Computed values

## CsOs2O6 [Fd-3m], at 9 GPa
DFT-r2SCAN results
electronic DOS in a window of about ±0.4 eV centered on the Fermi energy: 0.543 states/eV per atom

## Ga2NP [P3m1]
PBE+D3(BJ) results
electronic DOS in a window of about ±0.4 eV centered on the Fermi energy: 0.221 states/eV per atom

## Ta3Mo2CrN6 [P3m1], +0.5% biaxial strain in the (0001) plane
DFT-PBE results
electronic DOS in a window of about ±0.4 eV centered on the Fermi energy: 0.444 states/eV per atom

## WMoPt3Al7 [P312], (11-20) plane strained biaxially by -4.5%
DFT-r2SCAN results
electronic DOS in a window of about ±0.4 eV centered on the Fermi energy: 0.382 states/eV per atom
E(ε) − E(0): 59.92 meV atom⁻¹
average in-plane normal stress (+ tensile, − compressive): -15.02 GPa

## Ti3VO8 [Cmmm], (100) plane strained biaxially by +2.4%
DFT-PBEsol results
remark: doubtful: the average over energy may be far from the value at the Fermi level itself, and can even change the other way
electronic DOS in a window of about ±0.4 eV centered on the Fermi energy: 0.291 states/eV per atom
spin polarization near the Fermi level: 85.60 %

## Ba2LaAg3O7 [Pmmm]
DFT-PBE results
electronic DOS in a window of about ±0.4 eV centered on the Fermi energy: 0.225 states/eV per atom

## Mn2FePtNi12 [Pmmm], (010) plane strained biaxially by +1%
DFT-PBEsol results
electronic DOS in a window of about ±0.4 eV centered on the Fermi energy: 1.134 states/eV per atom
spin polarization near the Fermi level: -27.35 %
largest local magnetic moment (spin contribution): 3.249 μ_B
E(ε) − E(0): 1.636 meV atom⁻¹
average in-plane normal stress (+ tensile, − compressive): 2.324 GPa

## Ti5TaAl2C4 [P3m1], (0001) plane strained biaxially by +1.2%
DFT-PBEsol results
electronic DOS in a window of about ±0.4 eV centered on the Fermi energy: 0.319 states/eV per atom
E(ε) − E(0): 4.268 meV atom⁻¹
average in-plane normal stress (+ tensile, − compressive): 4.706 GPa

## Ir5Co3Al8 [Amm2], (100) in-plane biaxial strain of +2%, no out-of-plane cell relaxation
DFT (LDA) results
electronic DOS in a window of about ±0.4 eV centered on the Fermi energy: 0.325 states/eV per atom
E(ε) − E(0): 15.75 meV atom⁻¹
average in-plane normal stress (+ tensile, − compressive): 9.768 GPa

## delta3-molybdenum mononitride, starting from the P63mc structure
DFT-r2SCAN results
electronic DOS in a window of about ±0.4 eV centered on the Fermi energy: 0.375 states/eV per atom

## CoNi3Si2 [P21/m], (001) in-plane biaxial strain of +3.6%, no out-of-plane cell relaxation
DFT-PBEsol results
electronic DOS in a window of about ±0.4 eV centered on the Fermi energy: 0.566 states/eV per atom
average in-plane normal stress (+ tensile, − compressive): 14.58 GPa

## Ti2W2AlC3 [P3m1], -2% uniaxial strain along [0001]
DFT-PBE results
electronic DOS in a window of about ±0.4 eV centered on the Fermi energy: 0.292 states/eV per atom
E(ε) − E(0): 4.751 meV atom⁻¹
σ (uniaxial, tension positive): -6.189 GPa

## TaW3S6Te2 [P3m1], +0.75% uniaxial strain along [1-100]
DFT-r2SCAN results
remark: doubtful
electronic DOS in a window of about ±0.4 eV centered on the Fermi energy: 0.225 states/eV per atom

## alpha-bismuth
DFT (LDA) results
electronic DOS in a window of about ±0.4 eV centered on the Fermi energy: 0.193 states/eV per atom

## ZrCo6Ge3Si3 [P-6m2]
DFT-r2SCAN results
remark: doubtful: the average over energy may be far from the value at the Fermi level itself, and can even change the other way
electronic DOS in a window of about ±0.4 eV centered on the Fermi energy: 0.559 states/eV per atom

## CoWP [Pnma], (001) plane strained biaxially by -1.5%
DFT-PBE results
electronic DOS in a window of about ±0.4 eV centered on the Fermi energy: 0.647 states/eV per atom
E(ε) − E(0): 8.117 meV atom⁻¹
average in-plane normal stress (+ tensile, − compressive): -7.039 GPa